Calculations on infinite-layer SrCuO2 with DFT-r2SCAN yield a DOS near EF (about ±0.2 eV) of 0.174 states/eV per atom, a mean Fermi velocity ⟨vF⟩ of 6.893 10⁵ m/s, an unscreened plasma energy averaged over polarisation directions of 4.124 eV, a basal-plane Drude plasma energy ħω_p of 5.043 eV, a direction-averaged ρλ of 20.55 10⁻¹⁶ Ω m² and an ab-plane ρ × λ of 13.74 10⁻¹⁶ Ω m².